DFT results

## wurtzite BeO (space group P63mc), C on O's site, in the growth that favours it most, with chemical potentials relative to the elements of 0 eV for C and -5.53 eV for O
r2SCAN with HSE06 band edges results
remark: an unsure finite-size correction; not checked against measurements
E<sub>form</sub> at the VBM (q = +6): -4.83 eV
E<sub>form</sub> at the VBM (q = +4): -3.43 eV
E<sub>form</sub> at the VBM (q = +3): -1.77 eV

## ZnInGaO<sub>4</sub> (indium gallium zinc oxide) (space group R3m, #160), erbium incorporated on the zinc sublattice, in the growth that favours it most, with chemical potentials relative to the elements of -5.07 eV for Er and -0.21 eV for Zn
r2SCAN with HSE06 band edges results
remark: the guest's 4f shell is frozen; not checked against measurements
E<sub>form</sub> at the VBM (q = +1): -2.08 eV
defect formation energy with E<sub>F</sub> halfway between the VBM and CBM: -0.57 eV

## ceria (CeO<sub>2</sub>), aluminum incorporated on the cerium sublattice, in the growth that favours it most, with chemical potentials relative to the elements of -6.62 eV for Al and -8.97 eV for Ce
r2SCAN with HSE06 band edges results
remark: not checked against measurements
E<sub>form</sub> at the VBM (q = +3): 0.26 eV
E<sub>form</sub> at the VBM (q = +2): 0.89 eV
E<sub>form</sub> at the VBM (q = +1): 1.94 eV
E<sub>form</sub> at the VBM (q = 0): 4.16 eV
E<sub>form</sub> at the VBM (q = -1): 5.12 eV
defect formation energy with E<sub>F</sub> halfway between the VBM and CBM: 3.31 eV

## InP (indium phosphide), chromium incorporated on the indium sublattice, in the growth that favours it most, with chemical potentials relative to the elements of -0.4 eV for Cr and 0 eV for In
r2SCAN+rVV10 with HSE06 band edges results
remark: not checked against measurements
E<sub>form</sub> at the VBM (q = +1): 1.13 eV
E<sub>form</sub> at the VBM (q = 0): 1.63 eV
E<sub>form</sub> at the VBM (q = -1): 2.66 eV
E<sub>form</sub> at the VBM (q = -2): 4.50 eV
defect formation energy with E<sub>F</sub> halfway between the VBM and CBM: 1.63 eV

## β-Si3N4 (space group P63/m), Ce on Si's site, in the growth that favours it most, with chemical potentials relative to the elements of -3.08 eV for Ce and -1.6 eV for Si
r2SCAN with HSE06 band edges results
remark: not converged with the cell's size; not checked against measurements
E<sub>form</sub> at the VBM (q = +1): 3.74 eV
E<sub>form</sub> at the VBM (q = 0): 4.41 eV
E<sub>form</sub> at the VBM (q = -1): 7.76 eV
E<sub>form</sub> at the VBM (q = -2): 13.48 eV
defect formation energy with E<sub>F</sub> halfway between the VBM and CBM: 4.41 eV

## polar orthorhombic zirconia, tin incorporated on the zirconium sublattice, in the growth that favours it most, with chemical potentials relative to the elements of 0 eV for Sn and -5.58 eV for Zr
r2SCAN with HSE06 band edges results
remark: not checked against measurements
E<sub>form</sub> at the VBM (q = 0): 0.53 eV
E<sub>form</sub> at the VBM (q = -1): 5.11 eV
E<sub>form</sub> at the VBM (q = -2): 9.23 eV
defect formation energy with E<sub>F</sub> halfway between the VBM and CBM: 0.53 eV

## ZnO (zinc oxide), bromine incorporated on the oxygen sublattice, in the growth that favours it most, with chemical potentials relative to the elements of -1.57 eV for Br and -3.28 eV for O
r2SCAN with HSE06 band edges results
remark: not converged with the cell's size; not checked against measurements
E<sub>form</sub> at the VBM (q = +1): -1.26 eV
defect formation energy with E<sub>F</sub> halfway between the VBM and CBM: 0.01 eV

## alpha-aluminum fluoride, interstitial nitrogen, in the growth that favours it most, with chemical potentials relative to the elements of -1.03 eV for N
r2SCAN with HSE06 band edges results
remark: a lower state may be missing; the guest may have taken a host atom's site; an unsure finite-size correction; not checked against measurements
E<sub>form</sub> at the VBM (q = +3): 0.07 eV
E<sub>form</sub> at the VBM (q = -3): 31.00 eV

## rhombohedral germanium telluride, arsenic incorporated on the tellurium sublattice, in the growth that favours it most, with chemical potentials relative to the elements of -0.07 eV for As and -0.04 eV for Te
r2SCAN+rVV10 with HSE06 band edges results
remark: not checked against measurements
E<sub>form</sub> at the VBM (q = -1): 0.57 eV
defect formation energy with E<sub>F</sub> halfway between the VBM and CBM: 0.21 eV

## rhombohedral yttrium oxyfluoride, interstitial magnesium, in the growth that favours it most, with chemical potentials relative to the elements of 0 eV for Mg
r2SCAN with HSE06 band edges results
remark: a lower state may be missing; not checked against measurements
E<sub>form</sub> at the VBM (q = +2): -6.25 eV
defect formation energy with E<sub>F</sub> halfway between the VBM and CBM: 0.39 eV

## Si (silicon), substitutional hydrogen, in the growth that favours it most, with chemical potentials relative to the elements of -0.71 eV for H and 0 eV for Si
r2SCAN with HSE06 band edges results
remark: not checked against measurements
E<sub>form</sub> at the VBM (q = 0): 4.07 eV
E<sub>form</sub> at the VBM (q = -1): 4.98 eV
E<sub>form</sub> at the VBM (q = -2): 6.17 eV
defect formation energy with E<sub>F</sub> halfway between the VBM and CBM: 4.07 eV

## Cu2O (space group Pn-3m), Al on Cu's site, in the growth that favours it most, with chemical potentials relative to the elements of -6.01 eV for Al and 0 eV for Cu
r2SCAN with HSE06 band edges results
remark: not checked against measurements
E<sub>form</sub> at the VBM (q = +2): 3.57 eV
E<sub>form</sub> at the VBM (q = +1): 4.06 eV
E<sub>form</sub> at the VBM (q = 0): 5.27 eV
defect formation energy with E<sub>F</sub> halfway between the VBM and CBM: 5.08 eV

## AlN (aluminum nitride), cobalt incorporated on the aluminum sublattice, in the growth that favours it most, with chemical potentials relative to the elements of 0 eV for Co and -2.23 eV for Al
r2SCAN with HSE06 band edges results
remark: not checked against measurements
E<sub>form</sub> at the VBM (q = +2): 0.77 eV
E<sub>form</sub> at the VBM (q = +1): 1.29 eV
E<sub>form</sub> at the VBM (q = 0): 2.48 eV
E<sub>form</sub> at the VBM (q = -1): 4.96 eV
E<sub>form</sub> at the VBM (q = -2): 10.33 eV
defect formation energy with E<sub>F</sub> halfway between the VBM and CBM: 2.16 eV

## α-SnO (space group P4/nmm), F on O's site, in the growth that favours it most, with chemical potentials relative to the elements of -3.67 eV for F and -2.93 eV for O
r2SCAN+rVV10 with HSE06 band edges results
remark: an unsure finite-size correction; not checked against measurements
E<sub>form</sub> at the VBM (q = +1): 0.28 eV
defect formation energy with E<sub>F</sub> halfway between the VBM and CBM: 0.42 eV

## InAl<sub>7</sub>N<sub>8</sub> (space group Cm, #8), nickel incorporated on the aluminum sublattice, an ordered alloy, on the 2a site with 4 N neighbours at a mean 1.91 Å, with chemical potentials relative to the elements of -0.6 eV for Ni and -3.06 eV for Al
r2SCAN with HSE06 band edges results
remark: an unsure finite-size correction; not checked against measurements
E<sub>form</sub> at the VBM (q = -3): 14.61 eV

## zinc-blende AlAs (space group F-43m), Sn on As's site, in the growth that favours it most, with chemical potentials relative to the elements of 0 eV for Sn and -1.25 eV for As
r2SCAN with HSE06 band edges results
remark: the defect may not keep this charge in a larger cell; an unsure finite-size correction; not checked against measurements
E<sub>form</sub> at the VBM (q = +3): 1.72 eV

## cubic strontium titanate, interstitial boron, in the growth that favours it most, with chemical potentials relative to the elements of -0.58 eV for B
r2SCAN with HSE06 band edges + a hydrogenic model with r2SCAN's band mass results
remark: a lower state may be missing; not checked against measurements
E<sub>form</sub> at the VBM (q = +2): -4.09 eV
E<sub>form</sub> at the VBM (q = +1): -0.77 eV
E<sub>form</sub> at the VBM (q = 0): 2.56 eV

## 4H-silicon carbide (space group P6<sub>3</sub>mc, #186), lanthanum incorporated on the silicon sublattice, on the 2a site with 4 C neighbours at a mean 1.88 Å, in the growth that favours it most, with chemical potentials relative to the elements of -1.03 eV for La and -0.58 eV for Si
r2SCAN with HSE06 band edges results
remark: not converged with the cell's size; the defect may not keep this charge in a larger cell; an unsure finite-size correction; not checked against measurements
E<sub>form</sub> at the VBM (q = +3): 5.40 eV

## GeSi<sub>3</sub> (space group P-4m2, #115), interstitial zinc, an ordered alloy, in the growth that favours it most, with chemical potentials relative to the elements of 0 eV for Zn
r2SCAN with HSE06 band edges results
remark: a lower state may be missing; not checked against measurements
E<sub>form</sub> at the VBM (q = +2): 1.75 eV
E<sub>form</sub> at the VBM (q = +1): 1.91 eV
E<sub>form</sub> at the VBM (q = 0): 2.38 eV
defect formation energy with E<sub>F</sub> halfway between the VBM and CBM: 2.38 eV

## rutile titanium dioxide (space group P4<sub>2</sub>/mnm, #136), ruthenium incorporated on the titanium sublattice, in the growth that favours it most, with chemical potentials relative to the elements of 0 eV for Ru and -6.37 eV for Ti
r2SCAN with HSE06 band edges results
remark: not checked against measurements
E<sub>form</sub> at the VBM (q = -2): 4.97 eV
defect formation energy with E<sub>F</sub> halfway between the VBM and CBM: 0.29 eV

## A-lanthanum oxide, interstitial nickel, with the pure elements as reservoirs
HSE06 results
remark: a lower state may be missing; a hybrid suits this metal reservoir poorly; not checked against measurements
E<sub>form</sub> at the VBM (q = 0): 2.80 eV
E<sub>form</sub> at the VBM (q = -2): 12.60 eV

## bixbyite yttrium oxide, aluminum incorporated on the yttrium sublattice, on the 8a site with 6 O neighbours at a mean 2.28 Å, in the growth that favours it most, with chemical potentials relative to the elements of -6.86 eV for Al and -8.04 eV for Y
r2SCAN with HSE06 band edges + a polaron self-interaction correction results
remark: not checked against measurements
E<sub>form</sub> at the VBM (q = +1): 0.92 eV

## 2H-tungsten diselenide, interstitial nitrogen, in the growth that favours it most, with chemical potentials relative to the elements of -1.03 eV for N
r2SCAN+rVV10 with HSE06 band edges results
remark: a lower state may be missing; not checked against measurements
E<sub>form</sub> at the VBM (q = 0): 3.44 eV
E<sub>form</sub> at the VBM (q = -1): 4.11 eV
defect formation energy with E<sub>F</sub> halfway between the VBM and CBM: 3.36 eV

## rhombohedral barium titanate, interstitial argon, in the growth that favours it most, with chemical potentials relative to the elements of 0 eV for Ar
r2SCAN with HSE06 band edges results
remark: a lower state may be missing; not checked against measurements
E<sub>form</sub> at the VBM (q = +1): 6.18 eV

## γ-indium monoselenide, interstitial tantalum, in the growth that favours it most, with chemical potentials relative to the elements of -0.36 eV for Ta
r2SCAN+rVV10 with HSE06 band edges results
remark: a lower state may be missing; not checked against measurements
E<sub>form</sub> at the VBM (q = +2): 2.09 eV
E<sub>form</sub> at the VBM (q = +1): 2.96 eV
E<sub>form</sub> at the VBM (q = 0): 3.88 eV
E<sub>form</sub> at the VBM (q = -1): 4.82 eV
E<sub>form</sub> at the VBM (q = -2): 6.61 eV
defect formation energy with E<sub>F</sub> halfway between the VBM and CBM: 3.25 eV

## magnesium aluminate spinel, interstitial chlorine, in the growth that favours it most, with chemical potentials relative to the elements of -1.2 eV for Cl
r2SCAN with HSE06 band edges results
remark: a lower state may be missing; not converged with the cell's size; the guest may have taken a host atom's site; not checked against measurements
E<sub>form</sub> at the VBM (q = 0): 7.52 eV
E<sub>form</sub> at the VBM (q = -1): 11.32 eV
defect formation energy with E<sub>F</sub> halfway between the VBM and CBM: 7.52 eV

## hexagonal molybdenum disilicide, phosphorus incorporated on the silicon sublattice, in the growth that favours it most, with chemical potentials relative to the elements of -0.27 eV for P and -0.09 eV for Si
r2SCAN with HSE06 band edges results
remark: an unsure finite-size correction; not checked against measurements
E<sub>form</sub> at the VBM (q = +1): 0.85 eV
defect formation energy with E<sub>F</sub> halfway between the VBM and CBM: 1.12 eV

## zinc-blende aluminum phosphide (space group F-43m, #216), ruthenium incorporated on the aluminum sublattice, in the growth that favours it most, with chemical potentials relative to the elements of -0.7 eV for Ru and -0.81 eV for Al
r2SCAN with HSE06 band edges results
remark: not checked against measurements
E<sub>form</sub> at the VBM (q = +1): 1.33 eV
E<sub>form</sub> at the VBM (q = 0): 2.59 eV
E<sub>form</sub> at the VBM (q = -1): 4.53 eV
E<sub>form</sub> at the VBM (q = -2): 7.17 eV
defect formation energy with E<sub>F</sub> halfway between the VBM and CBM: 2.47 eV

## anosovite-type tantalum(V) nitride, germanium incorporated on the tantalum sublattice, on the 8f site with 6 N neighbours at a mean 2.09 Å, with chemical potentials relative to the elements of 0 eV for Ge and -1.68 eV for Ta
r2SCAN with HSE06 band edges results
remark: not checked against measurements
E<sub>form</sub> at the VBM (q = +3): 1.19 eV
E<sub>form</sub> at the VBM (q = +2): 1.95 eV
E<sub>form</sub> at the VBM (q = -1): 4.57 eV
defect formation energy with E<sub>F</sub> halfway between the VBM and CBM: 3.43 eV

## ZnTe (zinc telluride), arsenic incorporated on the tellurium sublattice, in the growth that favours it most, with chemical potentials relative to the elements of -0.2 eV for As and -0.87 eV for Te
r2SCAN+rVV10 with HSE06 band edges + a hydrogenic model with r2SCAN's band mass results
remark: not checked against measurements
E<sub>form</sub> at the VBM (q = 0): 0.96 eV

## c-boron arsenide, interstitial cobalt, in the growth that favours it most, with chemical potentials relative to the elements of -1.16 eV for Co
r2SCAN with HSE06 band edges results
remark: a lower state may be missing; not checked against measurements
E<sub>form</sub> at the VBM (q = +1): 3.45 eV
E<sub>form</sub> at the VBM (q = 0): 4.42 eV
E<sub>form</sub> at the VBM (q = -1): 6.00 eV
defect formation energy with E<sub>F</sub> halfway between the VBM and CBM: 4.36 eV

## ferroelectric lithium tantalate, zinc incorporated on the lithium sublattice, in the growth that favours it most, with chemical potentials relative to the elements of 0 eV for Zn and -2.16 eV for Li
r2SCAN with HSE06 band edges results
remark: not checked against measurements
E<sub>form</sub> at the VBM (q = +1): -3.73 eV
defect formation energy with E<sub>F</sub> halfway between the VBM and CBM: -1.01 eV